| crystal | case | method | remark | ETS relative to neutral DB + H2(g) [eV] | total-energy change from separated reactants to separated products [eV] |
|---|---|---|---|---|---|
| N dangling bond (backed by three Ga) near the interface of Si3N4 on the polar faces of GaN | 0.8 Å into the GaN from interface 2, the N face, (000-1), of GaN against Si3N4, total charge 0, reaction: N• + H2 → N-H + H | RPBE | one path at one site in one model; the released atom ends up bonded, not free; not checked against measurements | 0.94 | -0.06 |